| Formula | Space group | Theory | Distance to the next valence band [eV] |
|---|---|---|---|
| stannite Cu2BeSnS4 | - | r²SCAN | 0.00 |
| rhombohedral Rb3K2AuP2 | R-3m, No. 166 | r2SCAN+rVV10 | 0.00 |
| monoclinic Y3NTe3 | P21/c, No. 14 | r2SCAN+rVV10 | 0.19 |
| cubic Na2PbF4 | Fd-3m, No. 227 | r²SCAN | 0.00 |
| WMoSeS3 | P3m1 | r2SCAN+rVV10 | 0.12 |
| orthorhombic Rb3CoO4 | Imm2, No. 44 | r2SCAN+U | 0.14 |
| PdTiO4 | I41md | r²SCAN | 0.17 |
| rhombohedral calcium zirconate (CaZrO3) | R3c, No. 161 | r²SCAN | 0.00 |
| monoclinic TbP5O14 | P21/c, No. 14 | r²SCAN | 0.00 |
| orthorhombic K2ZnSiO4 | Pca21, No. 29 | r²SCAN | 0.00 |
| C11H11N3O | P21 | r2SCAN+rVV10 | 0.00 |
| rhombohedral Sr2Ca(PO4)2 | R-3m, No. 166 | r²SCAN | 0.00 |
| BaHI3O9 | P21/c | r²SCAN | 0.00 |
| monoclinic SbH4PO4F6 | C2/c, No. 15 | r2SCAN+rVV10 | 0.00 |
| tetragonal silver tetrachlorogallate (AgGaCl4) | P-42c, No. 112 | r2SCAN+rVV10 | 0.00 |
| rhombohedral Rb2ICl | R-3m, No. 166 | r2SCAN+rVV10 | 0.00 |
| triclinic C16H14N4O5 | P-1, No. 2 | r2SCAN+rVV10 | 0.02 |
| orthorhombic MgPtO3 | Cmcm, No. 63 | r²SCAN | 0.02 |
| monoclinic K3PrY2Te6 | C2/m, No. 12 | r2SCAN+rVV10 | 0.00 |
| monoclinic BaErReN4 | P21/m, No. 11 | r²SCAN | 0.22 |
| orthorhombic KHg(CN)2Cl·H2O | Pnma, No. 62 | r2SCAN+rVV10 | 0.00 |
| monoclinic C10H22N2O4Zn | C2/c, No. 15 | r2SCAN+rVV10 | 0.00 |
| trigonal Sn3As2S6 | P-3, No. 147 | r2SCAN+rVV10 | 1.19 |
| CsKPH | P3m1 | r2SCAN+rVV10 | 0.39 |
| C7H10O4S2 | Cc | r2SCAN+rVV10 | 0.00 |
| monoclinic Rb3K4AgCl8 | C2/m, No. 12 | r2SCAN+rVV10 | 0.28 |
| LiTa2SbO8 | Cmmm | r²SCAN | 0.44 |
| triclinic C4H2ClF6N3O | P-1, No. 2 | r2SCAN+rVV10 | 0.01 |
| monoclinic Li2AlB5O10 | P21/c, No. 14 | r²SCAN | 0.00 |
| monoclinic K14In4O13 | P21/c, No. 14 | r²SCAN | 0.00 |
| orthorhombic tripotassium phosphate (K3PO4) | Pnma, No. 62 | r²SCAN | 0.00 |
| tetragonal Ba4Bi2O | I4/mmm, No. 139 | r2SCAN+rVV10 | 0.00 |